Calculated properties

formula & space group & case & method & remark & result \\
\hline
Sr2Al6O11 & Pnnm & Si on Al's site, site 8h at 0.12 0.29 0.21 & DD-RSH-CAM & - & transition level (+1/-1) above E$_{v}$ 7.03 eV; transition level (+1/-1) below E$_{c}$ 1.10 eV \\
HfZrO4 & Pc & Sr on Hf's site next to W on Hf's site, an ordered alloy & r2SCAN meta-GGA & the host may rearrange around Sr_Hf–W_Hf(+2) & transition level (+2/0) above E$_{v}$ 0.16 eV \\
Ag$_{2}$CdSnSe$_{2}$S$_{2}$ & Fmm2, orthorhombic & Fe substituting for Sn & r2SCAN+rVV10 with HSE06 band edges & - & acceptor level (0/-1) above E$_{v}$ 0.08 eV; acceptor level (0/-1) below E$_{c}$ 0.82 eV \\
AgCuCdSiSe4 & I-4 & Ag on Cd's site & r2SCAN with HSE06 band edges & - & acceptor level (0/-1) above E$_{v}$ 0.10 eV; acceptor level (0/-1) below E$_{c}$ 1.27 eV \\
ε-silver vanadium oxide & - & O vacancy, 4i Wyckoff site with reduced coordinates (0.18, 0, 0.02) & r2SCAN with HSE06 band edges & further charges may be stable & double donor level (+2/+1) above E$_{v}$ 1.49 eV; double donor level (+2/+1) below E$_{c}$ 0.41 eV \\
AlAs (aluminium arsenide) & - & As vacancy & r2SCAN meta-GGA & - & transition level (+3/+1) above E$_{v}$ 0.07 eV; transition level (+1/-1) above E$_{v}$ 1.13 eV \\
Ba$_{2}$TiOF$_{6}$ & Cc, monoclinic & Ba vacancy, 4a site at (0, 0.12, 0) & DD-RSH-CAM & - & double acceptor level (-1/-2) above E$_{v}$ 3.82 eV; double acceptor level (-1/-2) below E$_{c}$ 4.94 eV \\
alpha-quartz silicon(IV) oxide & P3$_{2}$21, trigonal & S–vacancy defect pair ($\mathrm{S_{O}}$–$\mathrm{V_{O}}$) & r2SCAN meta-GGA & - & acceptor level (0/-1) above E$_{v}$ 6.60 eV \\